{"formula": "a-Si3N4 with an areal density of 4.3 per nm² for NH2 and 4.3 per nm² for NH", "case": "reaction N-H* + HfCp(NMe2)3 → N-Hf(C5H5)(NMe2)2* + HNMe2 (HfCp(NMe2)3 = (cyclopentadienyl)tris(dimethylamido)hafnium) at a full inhibitor layer of CF3COOH (bound by CF3COOH + NH2* → C2O2F3* + NH3; 3.4 per nm²), less one molecule per cell,, A = 1.16 nm² per cell", "xc": "ωB97M-V//r2SCAN+rVV10", "remark": "not checked against measurements; an unconfirmed saddle; its edge-sharing tetrahedra may be unusually reactive; one patch of a glass that a learned potential made; the slab has a lower form", "apparent barrier (transition state vs. separated reactants) [eV]": 0.22, "reaction barrier from the adsorbed state [eV]": 1.33, "ΔETS, inhibited minus uninhibited surface, each at its best site [eV]": 0.76}
{"formula": "bare Ru(0001) surface", "case": "reaction HfCl4 → HfCl3* + Cl* at a full inhibitor layer of trimethylamine (bound by NMe3 → C3H8N* + ½ H2; 3.2 per nm²), A = 1.57 nm² per cell", "xc": "r2SCAN+rVV10", "remark": "not checked against measurements; the inhibitors move aside, over an unknown barrier; the top may be a constrained point on the way into the layer", "apparent barrier (transition state vs. separated reactants) [eV]": -0.35, "ΔETS, inhibited minus uninhibited surface, each at its best site [eV]": 2.46}
{"formula": "Cl-terminated Si(100)-(2×1), one Cl per dimer atom", "case": "etch step (*Ge)2(*SiCl)SiCl + Cl(g) → (*Ge)2SiCl2 + *SiCl• (Cl• breaking the Si-Si dimer bond; Ge in place of two of the site's Si neighbours), surface area of 1.18 nm² per cell", "xc": "RPBE//r2SCAN+rVV10", "remark": "r2SCAN+rVV10 missed its lab check on barriers; its electronic state is in doubt; other bonds change too; semilocal DFT tends to lower or remove radicals' barriers; the etchant has already bound at the start; the path was followed in a higher electronic state; the saddle may be that of another motion; without the halogen atom's spin-orbit coupling", "energy of the transition state relative to the isolated reactants [eV]": -0.54}
{"formula": "bare TiN(100) surface", "case": "reaction [C5HF6O2]* + MoO2Cl2 → Cl* + [C5HF6O2]MoO2Cl* at a full inhibitor layer of hexafluoroacetylacetone (enol) (bound by Hhfac → C5HO2F6* + ½ H2; 2.8 per nm²), A = 1.78 nm² per cell", "xc": "optB88-vdW//r2SCAN+rVV10", "remark": "not checked against measurements; its electronic state is in doubt", "apparent barrier (transition state vs. separated reactants) [eV]": 2.04, "reaction barrier from the adsorbed state [eV]": 2.49}
{"formula": "amorphous SiO2 surface with an OH density of 4.1 nm⁻²", "case": "reaction [CHO2]* + HfCp(NMe2)3 → NMe2* + [CHO2]Hf(C5H5)(NMe2)2 (HfCp(NMe2)3 = (cyclopentadienyl)tris(dimethylamido)hafnium) at a full inhibitor layer of HCOOH (bound by HCOOH + OH* → CHO2* + H2O; 4.1 per nm²), A = 1.45 nm² per cell", "xc": "rev-vdW-DF2//r2SCAN+rVV10", "remark": "not checked against measurements; one patch of a glass that a learned potential made; the slab has a lower form", "apparent barrier (transition state vs. separated reactants) [eV]": 1.04, "reaction barrier from the adsorbed state [eV]": 1.62, "E(adsorbed products) − E(separated reactants) [eV]": 0.01, "reaction energy from the separated reactants to the separated products [eV]": -0.67}
{"formula": "bare Cu(111) surface", "case": "reaction [C5H7O2]* + Hf(NMe2)4 → NMe2* + [C5H7O2]Hf(NMe2)3* (Hf(NMe2)4 = tetrakis(dimethylamido)hafnium) at a full inhibitor layer of acetylacetone (enol) (bound by Hacac → C5H7O2* + ½ H2; 2.7 per nm²), less one molecule per cell,, A = 1.48 nm² per cell", "xc": "rev-vdW-DF2//r2SCAN+rVV10", "remark": "not checked against measurements; from a constrained structure, not a true saddle", "apparent barrier (transition state vs. separated reactants) [eV]": -1.04, "reaction barrier from the adsorbed state [eV]": -0.25}
{"formula": "amorphous Al2O3 surface with an OH density of 7.2 nm⁻²", "case": "reaction O-H* + HfCl4 → O-HfCl3* + HCl at a full inhibitor layer of bis(dimethylamino)dimethylsilane (bound by SiMe2(NMe2)2 + H* → SiC4H12N* + C2H7N; 1.8 per nm²), less one molecule per cell,, A = 1.11 nm² per cell", "xc": "rev-vdW-DF2//r2SCAN+rVV10", "remark": "not checked against measurements; one patch of a glass that a learned potential made; the slab has a lower form", "apparent barrier (transition state vs. separated reactants) [eV]": -1.31, "reaction barrier from the adsorbed state [eV]": 0.94, "ΔETS, inhibited minus uninhibited surface, each at its best site [eV]": 0.01, "E(adsorbed products) − E(separated reactants) [eV]": -1.42, "reaction energy from the separated reactants to the separated products [eV]": -1.21}
{"formula": "amorphous TiO2 surface with an OH density of 4.1 nm⁻²", "case": "reaction O-H* + Mo(PhEt)2 → O-Mo(PhEt)(PhEt·H)* (Mo(PhEt)2 = bis(ethylbenzene)molybdenum), A = 1.46 nm² per cell", "xc": "optB88-vdW//r2SCAN+rVV10", "remark": "r2SCAN+rVV10 missed its lab check on barriers; a lower path may exist; a spin crossing wasn't calculated; a structure isn't fully relaxed; its electronic state is in doubt; one patch of a glass that a learned potential made; the path was followed in a higher electronic state", "apparent barrier (transition state vs. separated reactants) [eV]": -0.52}
{"formula": "bare Mo(110) surface", "case": "reaction Ru(EtCp)2 → C14H17Ru* + H* (by C-H scission; Ru(EtCp)2 = bis(ethylcyclopentadienyl)ruthenium) at a full inhibitor layer of butylphosphonic acid (bound by BuPO3H2 → PC4H10O3* + ½ H2; 5.9 per nm²), A = 1.54 nm² per cell", "xc": "r2SCAN+rVV10", "remark": "not checked against measurements; a surface atom is drawn up, over an unknown barrier; an inhibitor lifts off the surface, over an unknown barrier; from a constrained structure, not a true saddle; includes a rearrangement of the surface; its electronic state is in doubt; the inhibitors move aside, over an unknown barrier", "apparent barrier (transition state vs. separated reactants) [eV]": 8.93, "reaction barrier from the adsorbed state [eV]": 9.48, "ΔETS, inhibited minus uninhibited surface, each at its best site [eV]": 12.02}
{"formula": "bare W(110)", "case": "reaction Hf(NMe2)4 → C8H23HfN4* + H* (by C-H scission; Hf(NMe2)4 = tetrakis(dimethylamido)hafnium) at a full inhibitor layer of hexanethiol (bound by HexSH → C6H13S* + ½ H2; 6.1 per nm²), less one molecule per cell,, 1.48 nm² cell", "xc": "r2SCAN+rVV10", "remark": "not checked against measurements; from a constrained structure, not a true saddle; the inhibitors move aside, over an unknown barrier; the reference layer relaxed to a lower form", "apparent barrier (transition state vs. separated reactants) [eV]": 4.97, "reaction barrier from the adsorbed state [eV]": 5.72, "ΔETS, inhibited minus uninhibited surface, each at its best site [eV]": 8.58}
{"formula": "bare Pt(111)", "case": "reaction Ru(tmm)(CO)3 → Ru(tmm)(CO)2* + CO* (Ru(tmm)(CO)3 = tricarbonyl(trimethylenemethane)ruthenium) at a full inhibitor layer of aniline (bound by aniline → aniline*; 1.8 per nm²), less one molecule per cell,, 1.67 nm² cell", "xc": "optB88-vdW//r2SCAN+rVV10", "remark": "not checked against measurements", "apparent barrier (transition state vs. separated reactants) [eV]": -3.13, "reaction barrier from the adsorbed state [eV]": 0.28, "ΔETS, inhibited minus uninhibited surface, each at its best site [eV]": -0.10, "E(adsorbed products) − E(separated reactants) [eV]": -3.52}
{"formula": "amorphous HfO2 surface with an OH density of 6.7 nm⁻²", "case": "reaction O-[C3H9Si]* + HfCp2Me2 → O-Hf(C5H5)2Me* + [C3H9Si]Me (HfCp2Me2 = bis(cyclopentadienyl)dimethylhafnium) at a full inhibitor layer of (dimethylamino)trimethylsilane (bound by SiMe3(NMe2) + H* → SiC3H9* + C2H7N; 2.5 per nm²), less one molecule per cell,, A = 1.19 nm² per cell", "xc": "r2SCAN+rVV10", "remark": "not checked against measurements; a higher saddle may lie on the way; an unconfirmed saddle; one patch of a glass that a learned potential made", "apparent barrier (transition state vs. separated reactants) [eV]": 2.24, "reaction barrier from the adsorbed state [eV]": 3.29}